{"formula": "Si", "sg": "Fd-3m", "case": "in tension along [210], other stresses relaxed", "xc": "r2SCAN", "true stress at 15% tensile strain [GPa]": 18.9, "true stress at 17.5% tensile strain [GPa]": 20.6, "true stress at 20% tensile strain [GPa]": 21.7, "true stress at 22.5% tensile strain [GPa]": 21.9, "true stress at 25% tensile strain [GPa]": 21.8}
{"formula": "AlN", "sg": "P63mc", "case": "ordered alloy with Sc on 1 of 4 Al sites, wurtzite structure, neutral Al3ScN4 cell of symmetry P3m1, Sc fills whole (0001) planes, in tension along [0001], other stresses relaxed", "xc": "RPBE", "true stress at 1% tensile strain [GPa]": 2.38, "true stress at 2.5% tensile strain [GPa]": 6.13, "true stress at 5% tensile strain [GPa]": 12.6, "true stress at 7.5% tensile strain [GPa]": 18.8, "true stress at 10% tensile strain [GPa]": 24.0, "true stress at 12.5% tensile strain [GPa]": 27.8}
{"formula": "Al", "sg": "Fm3̄m", "case": "[210] tensile deformation with full transverse and shear relaxation", "xc": "RPBE", "true stress at 1% tensile strain [GPa]": 0.70, "true stress at 2.5% tensile strain [GPa]": 1.67, "true stress at 5% tensile strain [GPa]": 3.08, "true stress at 7.5% tensile strain [GPa]": 4.10, "true stress at 10% tensile strain [GPa]": 4.67, "true stress at 12.5% tensile strain [GPa]": 4.94}
{"formula": "Al1 Ru1", "sg": "Pm3̄m", "case": "uniaxial tension along [100] superimposed on a constant hydrostatic tensile stress of 2 GPa, other stress components relaxed, stress and strain relative to the hydrostatic state", "xc": "PBEsol", "true stress at 1% tensile strain [GPa]": 2.19, "true stress at 2.5% tensile strain [GPa]": 5.28, "true stress at 5% tensile strain [GPa]": 9.95, "true stress at 7.5% tensile strain [GPa]": 14.1, "true stress at 10% tensile strain [GPa]": 17.6, "true stress at 12.5% tensile strain [GPa]": 20.6}